- ScTiTaOs4Al(210) slab (P4/mmm): GGA-PBEsol surface energy γ 3.23 J/m^2